Simulation summary

Formula & Symmetry & Case & Functional & Remark & Result \\
\hline
TiWN$_2$ & P6$_3$/mmc, no. 194 & - & DFT-PBEsol & - & volume per atom 9.6 A^3/atom \\
Ni$_2$MnSeS$_2$ & P6$_3$/mmc, no. 194 & - & r2SCAN with the gap of HSE06, with independent particles & - & imaginary part of the film's refractive index at 193 nm 1.42; real part of the film's complex refractive index at 193 nm 2.26 \\
monoclinic Li₃MgUO₄N & Cm, monoclinic & - & DFT-r2SCAN & - & crystallographic density D$_x$ 5.83 g/cc; signed distance to the hull of all other phases (positive above) 38 meV per atom; cohesive energy E$_c$ 5.27 eV atom⁻¹ \\
Nb2V4O9 & P-3c1 & temperature: 300, grain: 50 & Boltzmann equation in r2SCAN+U & - & average frequency-normalised phonon broadening at 300 K from r2SCAN+U Boltzmann transport calculations 1.81 %; off-diagonal share of the phonon thermal conductivity at 300 K in an r2SCAN+U BTE calculation 5.78 % \\
Sc3O2N & P-3m1 & - & DFT-r2SCAN & - & formation energy from the elements -2.88 eV atom⁻¹ \\
B2 ScPt & Pm-3m & - & DFT-PBEsol & - & net magnetic moment μ 0.00 Bohr magnetons per atom \\
Nb$_5$In$_2$Si & I4/mcm, no. 140 & - & DFT-r2SCAN & - & net magnetic moment μ 0.00 Bohr magnetons per atom \\
LiMgTaO3 & Imm2 & - & r2SCAN+rVV10 & - & site magnetic moment (max.) 0.33 Bohr magnetons; magnetic polarization J 0.00 T; modulus of the electron spin polarization P(E$_F$) 0.00 %; energy by which FM order is favored over the best competing order -18 meV per magnetic atom \\
NbNF & P4/mmm, no. 123 & - & DFT-r2SCAN & - & width of the transparency window above the lowest plasmon 0.31 eV; width of the spectral range with hyperbolic behavior 0.82 eV; chroma C* 53; CIELAB lightness 75; red–green coordinate a* -6; b* component in CIE L*a*b* color space 53 \\
Ti$_3$Po$_2$O$_{10}$ & Pbcn, no. 60 & - & DFT-HSE06 & - & total (electronic + ionic) dielectric constant 120.6 \\
ordered SnTe$_{0.2}$S$_{0.8}$ & Cmc2$_1$, no. 36 & temperature: 600, bands: hse06, carriers: holes, doping: 19 & strained cells' levels (r2SCAN, without spin-orbit coupling) & - & DP constant for holes 3.0 eV \\
Tb$_3$Cu$_3$Sb$_4$ & I-43d, no. 220 & - & DFT-r2SCAN & 4f levels left out & calculated energy gap 0.41 eV \\